Calculations on orthorhombic SrSi6N8 (010) covered by trigonal SiO2 (10-10) with r²SCAN+rVV10 yield a work of separation of 1.96 J m-2 and an interface dipole of 0.57 eV.

Calculations on vanadium on the Nb site in monoclinic AlNbO4 in C2/m, monoclinic with r²SCAN with HSE06 band edges yield a (-/2-) charge transition level above the VBM of 4.90 eV and a (-/2-) charge transition level below the CBM of 0.22 eV.

Calculations on IrZn2Si in P63/mmc, hexagonal with r2SCAN yield a main component Vzz of the EFG tensor at Ir of -2.15 ×10²¹ V/m², an Ir quadrupolar asymmetry parameter ηQ of 0.00, an abs(CQ) for Ir of 42.5 MHz and a highest nuclear quadrupole resonance frequency of iridium of 21.2 MHz.

Calculations on Cs3NaCd2F9 in P-3m1, trigonal with r2SCAN yield a Curie point Tc of 85 K, a spin-wave exchange stiffness D of 458 meV Å² and an exchange stiffness parameter of 0.69 pJ/m.

With r²SCAN + spin-orbit coupling, we obtain for hole-type charge carriers in SiC in P3m1, trigonal a thermopower at 600 K for a doping level of 1e+20 cm⁻³ of 294 uV/K.

Calculations on Sr6ON2F3 in C2/m with r2SCAN yield an E_form of -2.3 eV atom⁻¹.

Calculations on KNbS2 in P63/mmc with r²SCAN + spin-orbit coupling (remark: The undoped crystal's own electrons and holes change the coefficient by 10 μV/K or more up to 10¹⁸ per cm³ at 900 K, and the second set's often at heavier doping and lower temperature too. Those values hang on the gap, and on giving electrons and holes the same relaxation time. r2SCAN usually makes a gap too narrow. HSE06 gives these bands a gap of 1.29 eV) yield an undoped Seebeck coefficient at 600 K of 95 uV/K and an undoped Seebeck coefficient at 900 K of 51 uV/K.

Calculations on V12IrGe3 in Pmmm, orthorhombic with r2SCAN yield a main component Vzz of the EFG tensor at Ir of 3.27 ×10²¹ V/m², an Ir quadrupolar asymmetry parameter ηQ of 1, an abs(CQ) for Ir of 64.6 MHz and a highest nuclear quadrupole resonance frequency of iridium of 37.2 MHz.